Simulation summary

crystal  symmetry  case  functional  remark  result
amorphous Ga2O3  -  O vacancy with one H 2.9 Å away (charge 0; as H on metal; the missing O was bonded to 3 Ga; the metals nearest to the vacant site are Ga at 1.4 Å, Ga at 1.8 Å, Ga at 2.6 Å, Ga at 3.4 Å and Ga at 3.5 Å)  r²SCAN  not checked against measurements; a learned potential made the glass; this form is never the stable one in HSE06  rms width of the whole ESR spectrum from In, Ga and H hyperfine coupling 87.4 mT; standard deviation of the full EPR spectrum due to In, Ga and H hyperfine splittings excluding the largest-contributing nucleus 14.1 mT; spin-density participation ratio normalised to a cell of about 180 atoms 0.033
the reaction Al(CH3)2(Cp)* → Al(CH3)2* + (Cp)* on Al/Ru-terminated RuAl(110)  -  -  RPBE//rev-vdW-DF2  an adsorbate's ring lies on the surface, and has nearly left its metal; further bonds break past the saddle  ETS − EIS, with the adsorbed reactant as initial state 0.38 eV
α-quartz SiO2  P3_221  O_i-S_O, charge -1, spin 1/2, about C1 symmetry, nucleus: O with 2 Si at 1.59 to 1.77 Å, part of the defect, 2.4 Å from the atom with the most spin  PBEsol on HSE06 geometries  this charge is never the stable one  isotropic ¹⁷O HFCC -30.4 MHz; anisotropic ¹⁷O hyperfine coupling constant b (A∥ = a + 2b) -34.3 MHz; local spin population from Voronoi analysis 0.206 electrons
a-Ga-Zn-O (cation ratio Ga:Zn = 1:1)  -  O atom (bonded to 2 Ga and 1 Zn; 2.57 Å from the defect) at an O vacancy with one H 4.0 Å away (charge -1; as H on metal; the missing O was bonded to 2 Ga and 2 Zn; the metals nearest to the vacant site are Ga at 1.3 Å, Zn at 1.8 Å, Zn at 2.1 Å, Zn at 3.2 Å and Zn at 3.4 Å)  HSE06 on r2SCAN geometries  such values missed their lab check; a learned potential made the glass; metals trap two of the electrons  ¹⁷O quadrupole coupling constant (C_Q) 4.48 MHz
a-MgSiO3  -  one Kr atom, at one cell's bottleneck, in a ring of 3 Mg, 2 Si and 5 O atoms, centred 1.49 Å from the nearest atom of the undisturbed glass, closest contact Kr to O 2.55 Å  r2SCAN+rVV10  a learned potential made the glass; bonds of the glass change; one of the path's saddles is unconfirmed, so the barrier may be too low; a lower path may be missing  length of the activated jump 4.0 angstrom; maximum net host-atom displacement Δr_max for the jump 0.6 angstrom; migration energy Em for that individual jump from its shallower side, computed with coarser settings 0.94 eV; migration energy Em for that individual jump from its deeper side, computed with coarser settings 2.27 eV
sphalerite-type Al0.67Sc0.33N with Zn and Hf occupying 4.17% and 4.17% of the cation sublattice, respectively  -  relaxed lattice parameters and positions (zero stress), one Al28Sc16Hf2Zn2N48 SQS, no configurational averaging  r²SCAN  not checked against measurements  a-axis lattice constant 4.570 angstrom
the reaction AlHF2* → AlHF* + F* on Al-terminated NiAl(100)  -  -  rev-vdW-DF2  this method missed its lab check  ETS − EIS, with the adsorbed reactant as initial state 0.47 eV; energy of the activated complex relative to the reactant in the gas phase -2.04 eV
cubic BN  F-43m  H_i center, spin-polarized, total moment 1 μB at charge state 0 and 0 μB at charge state -1, not the lowest-energy structure but a metastable one at charge state -1  r²SCAN  such values missed their lab check  structural relaxation energy of the q = 0 state from the atomic positions of the q = -1 state 1.04 eV; Huang–Rhys factor on the q = 0 potential energy surface, starting from the q = -1 structure 8.4; effective harmonic phonon energy of the q = 0 potential energy curve in the 0/-1 configuration coordinate diagram 118 meV; structural relaxation energy of the q = -1 state from the atomic positions of the q = 0 state 0.72 eV; Huang–Rhys factor on the q = -1 potential energy surface, starting from the q = 0 structure 6.0; effective harmonic phonon energy of the q = -1 potential energy curve in the 0/-1 configuration coordinate diagram 114 meV
4H-SiC  P6_3mc  Mo_i center, 4H polytype, charge +3, spin 3/2, about C3v symmetry, nucleus: Si with 4 C at 1.88 to 1.91 Å, 3.69 Å from the atom with the most spin, mean of 3 alike  r2SCAN on HSE06 geometries  the ground state is unsure; the isotropic part lacks core polarization  ²⁹Si Fermi contact term -3.20 MHz; axial spin-dipolar term b of the ²⁹Si A-tensor (A∥ = a_iso + 2b) -0.61 MHz
gaseous InCl3(NH3)  -  name: amminetrichloroindium  binary-encounter-Bethe (BEB) theory on G0W0 levels//ωB97X-D3(BJ)  this method missed its lab check  maximum of the total ionization cross section σ_ion(E) for electron collisions 17.4 Å²
Hf0.5Zr0.5O2 (polar orthorhombic Pca2₁) doped with Eu on 6.25% of the cation sublattice and charge-balanced by vacancies on 1.56% of O sites  -  0 GPa, one Hf15Zr15Eu2O63 quasirandom supercell, spatially uniform +P to −P switching, tetragonal pathway  HSE06 on r2SCAN+rVV10 geometries  not checked against measurements; the tetragonal structure is distorted  ferroelectric switching barrier 49.3 meV per formula unit
amorphous Al2O3 on amorphous InGaZn4O7  -  O atom (bonded to 1 H at 0.99 Å and 2 Al at 1.78 to 1.85 Å; bonded to the added H; 2.4 Å into the amorphous Al2O3 from the interface) at an O vacancy with added H (charge +3; 2.6 Å into the amorphous Al2O3 from the interface) in a stack  PBEsol ΔSCF on HSE06 geometries  atoms' shifts narrowly missed their lab check; one small model of the interface; includes a wider rearrangement of the stack; atoms move off their sites; the passivant doesn't stay bonded at the defect  defect-induced shift in the O 1s binding energy of the same atom 2.30 eV; initial-state O 1s binding energy shift relative to the same atom in the defect-free structure 1.74 eV; screening part of the defect-induced O 1s core-level shift (same atom, with vs. without the defect) 0.56 eV